DFT results

[BEEF-vdW on rescaled rev-vdW-DF2 geometries] tantalum replacing one titanium atom 0.6 Å below the C54 TiSi₂(131) surface terminated by silicon and titanium, axes a < b < c (remark: the same calculation in rev-vdW-DF2 missed its lab check on pure metals): E_f(Ta_Ti) with respect to solid Ta and Ti = 0.35 eV, E_seg (vs. equivalent site 4.6 Å deep, negative when this site is preferred) = 0.18 eV